- orthorhombic SiSn (space group Pmna), Ga-on-Sn substitution (Ga_Sn), 1 of 16 replaced: MS-B86bl electronic DOS in a window of about ±0.4 eV centered on the Fermi energy 0.091 states/eV per atom
- monoclinic hafnium zirconium niobium nitride (HfZr4Nb2N7) (space group Cm), neutral N vacancy (V_N) (site 4 of 7), 42 atoms/cell: mBEEF electronic DOS in a window of about ±0.4 eV centered on the Fermi energy 0.329 states/eV per atom
- orthorhombic zirconium palladium antimonide (ZrPdSb) (space group Pnma), (001) slab, 11.9-Å-thick slab: DFT-r2SCAN mean nearest-neighbour distance 2.740 Å, separation of the film's two opposite outermost atomic planes 10.49 Å, min. internuclear distance 2.650 Å
- trigonal magnesium cadmium zinc sulfide (MgCd3Zn2S6) (space group P31m): vdW-DF-cx (remark: doubtful: it includes the strain energy of another functional's geometry) formation enthalpy -0.87 eV atom⁻¹
- tetragonal Zr-Cu-Ga compound Zr4CuGa (space group P4/mcc), (101) slab, 4.1-Å-thick slab: DFT-HSE06 computed band-gap energy 0.00 eV
- L12 Pb3U, Al-on-Pb substitution (Al_Pb), 1 of 24 replaced: DFT-PBEsol (remark: not the ground state) lattice parameter along the a axis 4.720 Å, mean distance between the dopant and its 12 nearest neighbours 3.284 Å, ΔV/V (per-atom volumes) -1.122 %
- trigonal Ti-Co-Ga compound Ti2Co3Ga (space group P-3m1): DFT-PBEsol bulk modulus 195 GPa
- Sc2Zn2O5 (space group R3m), Y substituting for Sc (5-fold site), 1 in 8: r2SCAN+rVV10 (remark: doubtful: it includes the strain energy of another functional's geometry) substitution energy 1.25 eV
- rhombohedral Ca-Ag-In-Ga compound Ca4Ag2InGa (space group R-3m), Si-on-Ga substitution (Si_Ga), 1 of 4 replaced: optPBE-vdW (remark: doubtful: it includes the strain energy of another functional's geometry) substitution energy -0.01 eV
- orthorhombic cesium nickel sulfide (Cs2Ni3S4) (space group Fmmm), (110) slab, 7.6-Å-thick slab: PBEsol+DMFT largest local d moment surviving at long times in the paramagnet 0.969 Bohr magnetons, largest unscreened (instantaneous) d-shell local moment 1.104 Bohr magnetons
- monoclinic Ta-Nb-Ru-Co compound Ta2NbRu4Co5 (space group Pm), neutral Co vacancy (V_Co) (next to 4 Co, 2 Nb, 4 Ru and 2 Ta), 24-site supercell, all Δμ = 0 relative to the elemental phases: rVV10 (remark: doubtful: it includes the strain energy of another functional's geometry) E_f 1.78 eV
- monoclinic niobium vanadium antimonide (NbVSb4) (space group Cm), W-on-Nb substitution (W_Nb), 1 of 6 replaced: DFT-HSE06 substitution energy 1.69 eV
- cubic V-W compound V3W5 (space group Im-3m): DFT-PBEsol electronic DOS in a window of about ±0.4 eV centered on the Fermi energy 0.612 states/eV per atom
- orthorhombic thallium mercury chloride (TlHgCl3) (space group Pnma), Cd-on-Tl substitution (Cd_Tl), 1 of 8 replaced: DFT-r2SCAN (remark: doubtful: the result may have an error that comes from the set-up or the analysis) mean distance between the dopant and its 8 nearest neighbours 3.084 Å
- copper molybdenum chloride (Cu2MoCl6), atomically thin sheet: r2SCAN+D3(BJ) maximum local spin moment 1.823 Bohr magnetons
- orthorhombic vanadium platinum boride (VPtB) (space group Cmcm), (001) slab, 5.8-Å-thick slab: DFT-r2SCAN work function Φ 4.32 eV